DFT results

* zinc-blende GeSi (space group F$\bar{4}$3m, no. 216): r2SCAN electronic permittivity by r2SCAN 12.87
* GeV3O9 (space group P-1), (001) surface, on: cation: r2SCAN+U adsorption energy of CO on a metal or metalloid ion -0.22 eV, adsorption energy of H2O on a metal or metalloid ion -0.64 eV, adsorption energy of CO on a metal or metalloid ion less that of H2O 0.42 eV
* Li₂ZnGeS₄ (space group #7): DD-r2SCANH with spin-orbit coupling excess of the least direct gap over the band gap by DD-r2SCANH 0.16 eV
* LaSeS (space group P21/c), interstitial La: a hydrogen-like model (on r2SCAN's band mass) (remark: a hydrogen-like estimate) defect's donor level by HSE06, below the conduction-band bottom 0.01 eV
* In$_2$SeS (space group R3m, no. 160): r2SCAN+rVV10 bulk modulus 30 GPa
* NiRhAs6 (space group Pmmn): r2SCAN shear modulus 69 GPa, Young's modulus 172 GPa
* In$_2$Ir$_2$O$_7$(OH) (space group P1, no. 1): r2SCAN (remark: the magnetic order is undecided) magnetic moment 0.00 μB per atom
* CaNiAl$_4$ (space group Cmcm, no. 63): r2SCAN spin polarisation of the current, negative for the minority spin 0.00 %, lowest plasma frequency of any direction 3.84 eV, highest plasma frequency of any direction 6.22 eV, resistivity times mean free path 14.8 10⁻¹⁶ Ω m², resistivity times mean free path, along the best axis 10.6 10⁻¹⁶ Ω m², resistivity times mean free path, along the worst axis 23.7 10⁻¹⁶ Ω m²
* CuGaSeS (space group I2$_1$2$_1$2$_1$, no. 24): r2SCAN bulk modulus 77 GPa
* CdZn$_3$S$_4$ (space group P$\bar{4}$3m, no. 215): r2SCAN+rVV10 (remark: no self-trapped carrier was found) hole self-trapping energy 0.00 eV
* Co7Al (space group Fm-3m), (111) surface: r2SCAN surface energy 2.33 J/m²
* NaIn7Te4Se16 (space group I-4): r2SCAN+rVV10 calculated band gap 0.00 eV